DFT results

Compound; Symmetry; Case; Functional; Result
ordered InAs₀.₈Sb₀.₂; I-4; shear strain of +3.6% between the [001] and [110] directions; GFN1-xTB (tight binding); "elastic strain energy 1.971 meV atom⁻¹; τ_shear 0.615 GPa"
chalcopyrite CuBSe2; I-42d; +1% biaxial strain in the (001) plane; DFT-PBEsol; "elastic strain energy 1.446 meV atom⁻¹; direction-averaged in-plane stress σ_ip (positive for tension) 1.380 GPa"
ordered In₀.₅Al₀.₅As₀.₅Sb₀.₅; Pmm2; +1.2% strain applied along the [010] axis; DFT-r2SCAN; "elastic strain energy 1.042 meV atom⁻¹; uniaxial stress σ (positive in tension) 0.964 GPa"
Pb2SnSTe2; P3m1; -1.6% biaxial strain in the (0001) plane; DFT (LDA); "elastic strain energy 3.675 meV atom⁻¹; direction-averaged in-plane stress σ_ip (positive for tension) -1.226 GPa"
Cl₆KMgP; P312; +2.4% equibiaxial strain in (10-10); vdW-DF3-opt1; "elastic strain energy 2.888 meV atom⁻¹; direction-averaged in-plane stress σ_ip (positive for tension) 0.722 GPa"
rocksalt GaN; Fm-3m; +1.5% equibiaxial strain in (110); GFN1-xTB (tight binding); "elastic strain energy 3.154 meV atom⁻¹; direction-averaged in-plane stress σ_ip (positive for tension) 2.865 GPa"
BaCu₂GeS₄; P3₁21; +0.8% equibiaxial strain in (0001); DFT-r2SCAN; "elastic strain energy 0.954 meV atom⁻¹; direction-averaged in-plane stress σ_ip (positive for tension) 0.874 GPa"
periclase (MgO); -; shear strain of +1.5% between the [001] and [110] directions; DFT (LDA); "elastic strain energy 1.000 meV atom⁻¹; τ_shear 2.326 GPa"